{"formula": "β-Si3N4(0001) (NH2: 6.0 nm⁻², NH: 6.0 nm⁻²)", "case": "band of the rock of NH2 bonded to Si (one mode per cell) at the reacting site before the step N-H* + SiH3(NiPr2) → N-SiH3* + HNiPr2, simulation cell of 1.5 nm²", "xc": "rev-vdW-DF2", "remark": "such values missed their lab check in r2SCAN+rVV10; less sure, as it couples to atoms that were held", "wave number (harmonic) [cm⁻¹]": 841}
{"formula": "α-cristobalite SiO2(101) with 4.9 single silanols per nm²", "case": "etch step (*O)3SiH + HCl(g) → (*O)2SiHCl + *OH (HCl breaking the Si-O back bond), 1.63 nm² cell", "xc": "transition-state theory on r2SCAN+rVV10", "remark": "this method missed its lab check on barriers", "log10 of the reaction rate per free site in s⁻¹ from the gas phase at 1 Torr and 25 °C": -16.5, "log10 of the reaction rate per free site in s⁻¹ from the gas phase at 1 Torr and 250 °C": -8.5, "log10 of the reaction rate per free site in s⁻¹ from the gas phase at 1 Torr and 600 °C": -4.1, "log10 of the elementary-step rate constant in s⁻¹ from the adsorbed state at T = 25 °C": -14.4, "log10 of the elementary-step rate constant in s⁻¹ from the adsorbed state at T = 250 °C": -3.0, "log10 of the elementary-step rate constant in s⁻¹ from the adsorbed state at T = 600 °C": 3.0}
{"formula": "a-InGaZnO4", "case": "random atom, undefected", "xc": "LAK ΔSCF on r2SCAN geometries", "remark": "not checked against measurements; a learned potential made the glass", "O 1s core-level shift (CLS) averaged over 64 sites and referenced to the mean O binding energy in the defect-free film [eV]": 0.02, "minimum ΔE_B(O 1s) over 64 sites, referenced to the mean for O in the defect-free film [eV]": -0.94, "O 1s core-level shift (CLS) from the mean O 1s BE of the defect-free film, maximum across 64 sites [eV]": 1.10, "1σ of the O 1s CLS (N = 64 sites) [eV]": 0.46, "mean O 1s binding-energy shift of the 5 sites coordinated by 2 Ga and 1 Zn, referenced to the mean for O in the defect-free film [eV]": 0.39, "mean shift in O 1s core-electron binding energy (ΔCEBE) across the 6 sites whose first coordination shell is 2 In, 1 Ga and 1 Zn, measured from the O average in the defect-free film [eV]": -0.03}
{"formula": "isolated Br⁰–Ta⁰ atom pair", "case": "lowest-energy electronic solution found, vs. two non-interacting atoms", "xc": "scalar-relativistic MP2", "remark": "not checked against measurements; lacks spin-orbit coupling, which matters here; less sure, as one determinant describes the pair poorly", "pair interaction energy at an interatomic distance of 1.8 Å [eV]": 2.325, "pair interaction energy at an interatomic distance of 2 Å [eV]": -1.838, "pair interaction energy at an interatomic distance of 2.2 Å [eV]": -3.306}
{"formula": "dissociative electron capture by gaseous SiCl(OH) to form the SiCl⁻ anion and neutral OH", "xc": "ωB97M-V//ωB97X-D3(BJ)", "remark": "not checked against measurements", "thermochemical threshold at 0 K [eV]": 4.26}
{"formula": "reaction Ru(Me-amd)* → Ru(CH3NC(CH3)NCH2)* + H* on Ru(0001)", "case": "Me-amd: N,N'-dimethylacetamidinate", "xc": "harmonic transition-state theory on optB88-vdW//rev-vdW-DF2", "remark": "the same calculation in rev-vdW-DF2 missed its lab check on barriers", "base-10 logarithm of the forward reaction rate constant in s⁻¹ at 200 °C": 9.2, "base-10 logarithm of the forward reaction rate constant in s⁻¹ at 300 °C": 9.7, "base-10 logarithm of the forward reaction rate constant in s⁻¹ at 400 °C": 10.1, "log10 k_b (s⁻¹ per site, unit coverages) at 300 °C": 5.3}
{"formula": "TS of the ligand exchange GeH4(g) + SiH3N(CH3)2(g) → GeH3N(CH3)2(g) + SiH4(g)", "case": "along the singlet reaction coordinate", "xc": "ωB97X-D3(BJ)", "bond-forming Si···H distance [Å]": 1.78, "Mayer bond order between the bond-forming Si and H atoms": 0.45}
{"formula": "free-standing (001) slab of polar orthorhombic (Pca21) HfO2 with 2 cation layers", "case": "polar c axis, 26 Å² surface cell with 2 H2O adsorbed per face and 1 H⁺ moved from the P+ face to the P− face", "xc": "r2SCAN+rVV10", "remark": "not checked against measurements; sensitive to the arrangement of H; the k-mesh can miss a band edge", "IP of the P+ surface [eV]": 5.97, "ionisation energy at the polarisation's negative face [eV]": 6.11, "P+ surface electron affinity [eV]": 0.93, "E_vac − E_CBM at the negative polar face [eV]": 1.08, "calculated band-gap energy (counting any surface states) [eV]": 5.03}
{"formula": "adsorbate-free Ir (111) facet", "case": "N atom (bonded to 2 C and Ta; N-C 1.45 Å, N-Ta 2.08 Å) of intact adsorbed Ta(NMe2)5, surface coverage 0.98 nm⁻²", "xc": "r2SCAN ΔSCF on r2SCAN+rVV10 geometries", "remark": "not checked against measurements; partly dissociated, with a bond stretched by over 18%; the hole is probably overscreened in this small cell; a charge-transfer final state, so the main line may lie higher", "core-level N 1s binding-energy shift (relative to N bonded to 2 C and Ta in gaseous Ta(NMe2)5, 1.45, 1.45 and 2.04 Å from its heavy neighbours, after adding the adsorbate-free surface's work function) [eV]": 0.37, "final-state (screening) part of the N 1s shift (relative to N bonded to 2 C and Ta in gaseous Ta(NMe2)5, 1.45, 1.45 and 2.04 Å from its heavy neighbours, after adding the adsorbate-free surface's work function) [eV]": -1.71}
{"formula": "the gas-phase reaction WCl2(OiPr)4 → WCl(OiPr)4 + Cl", "xc": "PBE0-D3(BJ)", "d_reactant(W-Cl), leaving ligand [Å]": 2.416, "sum of Wiberg-Mayer bond orders to the leaving ligand": 0.63, "relaxed force constant (1/compliance constant) of the scissile bond [N/m]": 138, "Q_Bader(L), L = leaving ligand, reactant geometry [e]": -0.63, "bond snapping energy (electronic, unrelaxed fragments) [kJ mol⁻¹]": 426}
{"formula": "HfO2/Si(001) stack", "case": "Hf atom (bonded to 6 O at 1.95 to 2.54 Å; 5.3 Å into the amorphous HfO2 from the interface) in a stack", "xc": "HSE06 ΔSCF", "remark": "atoms' shifts narrowly missed their lab check; one small model of the interface; the frozen core made Hf's shifts 21% too large in test molecules", "Hf 4f chemical shift from the average binding energy in the bulk-like region of the amorphous HfO2 [eV]": 0.31}
{"formula": "bare TiN(100)", "case": "reaction [C4H9O3P]H* + MoO2Cl2 → [C4H9O3P]MoO2Cl* + HCl at a full inhibitor layer of butylphosphonic acid (bound by BuPO3H2 → PC4H10O3* + ½ H2; 5.6 per nm²), less one molecule per cell,, 1.78 nm² cell", "xc": "r2SCAN+rVV10", "interatomic distance between the reacting hydrogen and chlorine atoms at the transition state [Å]": 1.37, "interatomic distance between the reacting molybdenum and oxygen atoms at the transition state [Å]": 2.07, "interatomic distance between the reacting oxygen and hydrogen atoms at the transition state [Å]": 1.59, "interatomic distance between the reacting molybdenum and chlorine atoms at the transition state [Å]": 2.73}
{"formula": "wz-GaN with a cation-site Y concentration of 16.7%", "case": "(0001) film, +3% biaxial strain, one Ga40Y8N48 SQS, single-domain", "xc": "LDA", "remark": "not checked against measurements", "piezoelectric stress coefficient e33 [C m⁻²]": 1.98, "piezoelectric stress coefficient e31 [C m⁻²]": -0.39, "piezoelectric stress coefficient e15 [C m⁻²]": -0.19, "effective piezoelectric stress coefficient e31,f of a clamped film [C m⁻²]": -1.20}
{"formula": "gas-phase dissociation PHEt → PEt + H", "xc": "PBE0-D3(BJ)//ωB97X-D3(BJ)", "remark": "not checked against measurements", "bond dissociation energy (BDE) at 0 K [eV]": 3.13}
{"formula": "diamond cubic Si", "sg": "#227", "case": "Zn_Si-C_Si associate, charge -1, spin 1/2, about Cs symmetry, nucleus: Si with 3 Si at 2.34 to 2.36 Å and 1 Zn at 2.42 Å, 3.78 Å from the atom with the most spin", "xc": "r2SCAN on HSE06 geometries", "∫(ρ↑ − ρ↓) dV over the atom's Voronoi cell [electrons]": 0.006}
{"formula": "ring-C6 adsorbed on Mo(110)", "case": "ring-C6: a ring of bare carbon atoms", "xc": "RPBE//rev-vdW-DF2", "remark": "the same calculation in rev-vdW-DF2 missed its lab check", "ΔE_form (ref. CH4(g) and H2(g)) [eV]": 9.66}
{"formula": "bare W(110)", "case": "reaction [C6H13S]* + HfCl4 → Cl* + [C6H13S]HfCl3 at a full inhibitor layer of hexanethiol (bound by HexSH → C6H13S* + ½ H2; 6.1 per nm²), 1.48 nm² cell", "xc": "rev-vdW-DF2//r2SCAN+rVV10", "remark": "not checked against measurements", "reaction energy from the separated reactants to the separated products [eV]": 2.50}
{"formula": "isolated Ag atom on suspended pristine graphene", "xc": "r2SCAN+rVV10", "remark": "this method missed its lab check", "adsorption energy at the most stable site, relative to the isolated atom (positive = bound) [eV]": 0.28, "transition-state energy relative to the isolated atom, for passage through the sheet [eV]": 10.97, "formation energy at the most stable site, referenced to bulk Ag [eV]": 2.89, "formation energy of the pass-through transition state, referenced to bulk Ag [eV]": 14.13}
{"formula": "the reaction SiI2OH* → SiI2* + OH* on Si-terminated tetragonal MoSi2(112)", "xc": "harmonic transition-state theory on optB88-vdW//rev-vdW-DF2", "remark": "the same calculation in rev-vdW-DF2 missed its lab check on barriers; a pose with a barely broken bond is lower; the saddle is mainly another motion than the bond's breaking", "log10 k_b (s⁻¹ per site, unit coverages) at 300 °C": 9.1}
{"formula": "wz-ZnO:Na,In with 4.17% Na and 4.17% In as percentages of all cation sites", "case": "zero pressure, one Zn44Na2In2O48 SQS, single-domain state", "xc": "r²SCAN", "remark": "the same calculation in r2SCAN+rVV10 missed its lab check", "piezoelectric tensor component d33 [pm/V]": 14.2, "piezoelectric tensor component d31 [pm/V]": -6.7, "piezoelectric tensor component d15 [pm/V]": -13.5, "d33,f (clamped film, along c) [pm/V]": 6.83}
{"formula": "gas-phase electron-impact dissociative ionization e + Si(SiH3)Cl3 → Si(SiH3)Cl2⁺ + Cl + 2e", "xc": "r2SCAN-D4//ωB97X-D3(BJ)", "remark": "not checked against measurements", "thermochemical threshold at 0 K [eV]": 11.88}
{"formula": "HCl(aq) + Sc(OH)2(NHSc(OH)2(H2O))(H2O)(aq) → Sc(OH)2(NH2)(H2O)(aq) + ScCl(OH)2(H2O)(aq)", "case": "1 M undissociated species in pure water, implicit solvent only", "xc": "PBE0-D3(BJ)/SMD//B3LYP-D4", "remark": "checked against only a few measurements", "G(products) − G(reactants) at 25 °C [kJ mol⁻¹]": -113.9}
{"formula": "TiCl3 adsorbed on the (110) facet of Al3Ti with Al as the terminating layer", "xc": "r2SCAN+rVV10//rev-vdW-DF2", "remark": "the same calculation in rev-vdW-DF2 missed its lab check on binding energies; may include the slab's own magnetism", "adsorption free energy in the harmonic approximation at 200 °C and 10 Pa [eV]": -1.31, "adsorption free energy in the harmonic approximation at 300 °C and 10 Pa [eV]": -1.04, "adsorption free energy in the harmonic approximation at 400 °C and 10 Pa [eV]": -0.77}
{"formula": "amorphous In-Ga-Zn oxide (In:Ga:Zn = 1:1:4)", "case": "O atom (bonded to 2 In and 1 Zn; 3.64 Å from the defect) at an O vacancy (charge +2; the missing O was bonded to 1 In, 1 Ga and 1 Zn; nearest metals In at 2.2 Å, Zn at 2.3 Å, Ga at 2.8 Å, Zn at 3.1 Å and Zn at 3.4 Å)", "xc": "r²SCAN", "remark": "not checked against measurements; a learned potential made the glass; without the cell's charged background, about 0.2 eV higher per unit of positive charge; with the core hole its sign may differ", "O 1s binding energy shift without final-state effects, relative to the O average in the defect-free film [eV]": 0.04, "ΔE_B(O 1s, initial state) with respect to the same site in the defect-free cell [eV]": 0.30}